1. cubic Na3TeF (space group #221), -2.4% biaxial strain in the (001) plane, other dimensions held: MACE-MPA-0 (machine-learned potential) (remark: without LO-TO splitting) highest optical phonon frequency at Γ 260 cm-1
2. orthorhombic tantalum(V) oxide (space group #65), at 4.5 GPa: DFT-PBEsol (remark: without LO-TO splitting) highest optical phonon frequency at Γ 887 cm-1
3. tetragonal CaAgPO4 (space group #82): r²SCAN+D3(BJ) (remark: without LO-TO splitting) highest optical phonon frequency at Γ 1015 cm-1
4. tetragonal CaLuS2 (space group #123): DFT-PBEsol (remark: without LO-TO splitting) highest optical phonon frequency at Γ 337 cm-1
5. monoclinic Sc4TiVNi6 (space group #12): DFT-r2SCAN (remark: without LO-TO splitting) highest optical phonon frequency at Γ 282 cm-1
6. monoclinic La3AgO6 (space group #10): DFT-PBEsol (remark: without LO-TO splitting) highest optical phonon frequency at Γ 603 cm-1
7. rhombohedral AgAl4 (space group #166): SevenNet-l3i5 (machine-learned potential) (remark: without LO-TO splitting) highest optical phonon frequency at Γ 304 cm-1
8. cubic Pd3Rh (space group #221), on the lattice of Pd3Ag: MACE-MPA-0 (machine-learned potential) (remark: without LO-TO splitting) highest optical phonon frequency at Γ 170 cm-1
9. tetragonal Ba2SeH2 (space group #139), +1% biaxial strain in the (100) plane, other dimensions held: DFT-PBEsol (remark: without LO-TO splitting) highest optical phonon frequency at Γ 839 cm-1
10. α-aluminium arsenate: r²SCAN+D4 (remark: without LO-TO splitting) highest optical phonon frequency at Γ 1028 cm-1
11. rhombohedral CdHgS2 (space group #160), at 6 GPa: Stillinger-Weber (force field) (remark: without LO-TO splitting) highest optical phonon frequency at Γ 403 cm-1
12. monoclinic Lu4N2O3 (space group #12): DFT-r2SCAN (remark: without LO-TO splitting) highest optical phonon frequency at Γ 720 cm-1
13. hexagonal PtAuAg2 (space group #187): DFT-PBEsol (remark: without LO-TO splitting) highest optical phonon frequency at Γ 183 cm-1
14. tetragonal tetrapalladium sulfide (space group #114), +2% uniaxial strain along [110]: DFT-PBEsol (remark: without LO-TO splitting) highest optical phonon frequency at Γ 339 cm-1
15. monoclinic AgScSO5 (space group #15): DFT-r2SCAN (remark: without LO-TO splitting) highest optical phonon frequency at Γ 1126 cm-1
16. tetragonal Y2SbO2 (space group #139), on the lattice of Y2BiO2: DFT-PBEsol (remark: without LO-TO splitting) highest optical phonon frequency at Γ 531 cm-1